Calculated properties

2H-tungsten diselenide; PET-OMat-S+D3(BJ) (machine-learned potential); wavenumber of the lowest-lying optical phonon at the Brillouin zone centre (negative if imaginary): 22.07 cm^-1
Ti6InAlC2 (P4/mmm, tetragonal); DFT (PBEsol); wavenumber of the lowest-lying optical phonon at the Brillouin zone centre (negative if imaginary): 135.8 cm^-1
LaYSc2O6 (P4/mmm); MACE-MPA-0 (machine-learned potential); wavenumber of the lowest-lying optical phonon at the Brillouin zone centre (negative if imaginary): -287.5 cm^-1
Sn3P4 (P63/m, hexagonal); DFT-LDA; wavenumber of the lowest-lying optical phonon at the Brillouin zone centre (negative if imaginary): -146.2 cm^-1
Sb2Ga2P3Cl3 (Pmm2, orthorhombic); SevenNet-l3i5 (machine-learned potential); wavenumber of the lowest-lying optical phonon at the Brillouin zone centre (negative if imaginary): -139.2 cm^-1
Si6C5 (C2/m, monoclinic); MACE-MPA-0 (machine-learned potential); wavenumber of the lowest-lying optical phonon at the Brillouin zone centre (negative if imaginary): 131.0 cm^-1
tetragonal titanium hydride; r2SCAN meta-GGA; wavenumber of the lowest-lying optical phonon at the Brillouin zone centre (negative if imaginary): 1080 cm^-1
LiHgPO4 (Pnma, orthorhombic); SevenNet-0 (machine-learned potential); wavenumber of the lowest-lying optical phonon at the Brillouin zone centre (negative if imaginary): -117.1 cm^-1
InP (indium phosphide), ε_biax = -1.2% in the (001) plane; DFT (PBEsol); wavenumber of the lowest-lying optical phonon at the Brillouin zone centre (negative if imaginary): 299.2 cm^-1
HfSnGe2O8 (Cmmm, orthorhombic); SevenNet-0 (machine-learned potential); wavenumber of the lowest-lying optical phonon at the Brillouin zone centre (negative if imaginary): 97.67 cm^-1
B2 iron monoaluminide, under biaxial strain of +2.4% in the (001) plane, other dimensions fixed; DFT (PBE); wavenumber of the lowest-lying optical phonon at the Brillouin zone centre (negative if imaginary): 315.6 cm^-1
Si3C2Ge (I-4m2); DFT (PBE); wavenumber of the lowest-lying optical phonon at the Brillouin zone centre (negative if imaginary): 121.4 cm^-1
WMoO6 (P4mm, tetragonal), under biaxial strain of -1.5% in the (001) plane, other dimensions fixed; DFT (PBE); wavenumber of the lowest-lying optical phonon at the Brillouin zone centre (negative if imaginary): -305.1 cm^-1
BiSbO4 (bismuth antimonate) (Cmmm, orthorhombic); DFT (PBE); wavenumber of the lowest-lying optical phonon at the Brillouin zone centre (negative if imaginary): 79.74 cm^-1
BaHfN2 (R3m, rhombohedral), ε_biax = +2.4% in the (0001) plane; DFT (PBEsol); wavenumber of the lowest-lying optical phonon at the Brillouin zone centre (negative if imaginary): 74.50 cm^-1; ε_∞ (isotropic average): 7.016
Zn2SSe (P-4m2, tetragonal), ε_[001] = +1.2%, uniaxial; DFT (PBE); wavenumber of the lowest-lying optical phonon at the Brillouin zone centre (negative if imaginary): 69.94 cm^-1; ε_∞ (isotropic average): 6.625; isotropically averaged refractive index n(λ → ∞): 2.574